PbH4 in I-43m
functional: r2SCAN+D3(BJ)
electron effective mass: 3.22 m_e

Ba2O6TlV in R-3
functional: r²SCAN
remark: doubtful
electron effective mass: 0.32 m_e

BiBrPo in P3m1, +1% uniaxial strain along [11-20]
functional: optB88-vdW
electron effective mass: 0.13 m_e

CaPAsO6 in P312
functional: vdW-DF3-opt2
electron effective mass: 0.57 m_e

Ba2CdN2 in I4/mmm
functional: r²SCAN
remark: doubtful
electron effective mass: 0.77 m_e

BeO in P42/mnm, +2% biaxial strain in the (100) plane
functional: HSE06
electron effective mass: 0.56 m_e

Al4As3Ga2P3 in Pm
functional: mBJ
electron effective mass: 0.40 m_e

LuMg2O6Sb in C2/m
functional: r²SCAN
electron effective mass: 0.34 m_e

CdPb4S4Se in R3m, on the lattice of Pb4GeS4Se
functional: PBEsol
remark: doubtful
electron effective mass: 0.14 m_e

C6H22Br4N2Sn in P-1
functional: mBEEF
electron effective mass: 1.15 m_e

C6F4I2 in P21/c, +1% biaxial strain in the (001) plane
functional: rVV10
electron effective mass: 0.63 m_e

Ba3O9Ti2Zr in Pmm2, +1% biaxial strain in the (010) plane
functional: PBEsol
electron effective mass: 0.73 m_e

n-decane (C10H22), at 2 GPa
functional: HSE06+D3
electron effective mass: 0.77 m_e

SrCaS4 in P4/nbm
functional: r²SCAN
electron effective mass: 0.56 m_e

Cl6InPbSc in P312, on the lattice of ScInPbBr6
functional: WC
electron effective mass: 2.66 m_e

Li7NbO6 in R3
functional: r²SCAN
electron effective mass: 2.79 m_e

KCaPO4 in P21/c
functional: r²SCAN
electron effective mass: 0.58 m_e

AlScSeTe3Zn in P1
functional: PBEsol
electron effective mass: 0.42 m_e

monochlorogermane in Cmc2_1, at 4 GPa
functional: r2SCAN+D3(BJ)
remark: doubtful
electron effective mass: 0.49 m_e

Au2Se3Si in Cmc2_1, on the lattice of Ag2SiSe3
functional: EV93
electron effective mass: 0.50 m_e

ZrS3 in P21/m
functional: SCAN+rVV10
electron effective mass: 0.78 m_e

Br4CsInK2 in I4/mmm, at 1 GPa
functional: r²SCAN
electron effective mass: 0.48 m_e

MgZn4STe4 in I-4m2, +1.5% uniaxial strain along [110]
functional: r²SCAN
electron effective mass: 0.15 m_e

B5AlN4P2 in R3, +0.5% biaxial strain in the (0001) plane
functional: LDA
electron effective mass: 0.79 m_e

CHF3 in P6_3, at 3 GPa
functional: rVV10
electron effective mass: 3.58 m_e

LiIn5S4Se4 in P-42m, +2% uniaxial strain along [110]
functional: r²SCAN
electron effective mass: 0.19 m_e

rhombohedral AlBiO3 in R3c, +2% biaxial strain in the (10-10) plane, other dimensions held
functional: r²SCAN
electron effective mass: 0.37 m_e

C3NH5Cl, nanosheet
functional: rVV10
electron effective mass: 5.85 m_e

Al3As2P in I-4m2
functional: PBEsol
remark: doubtful
electron effective mass: 0.32 m_e

CsTe4TlY2 in P-6m2, +2.4% biaxial strain in the (0001) plane, other dimensions held
functional: PBEsol
electron effective mass: 0.52 m_e

Ag6AsPS6 in R3, at 1 GPa
functional: r²SCAN
electron effective mass: 0.47 m_e

Ba2ScBiZr2O9 in Cmmm
functional: revTPSS
electron effective mass: 0.65 m_e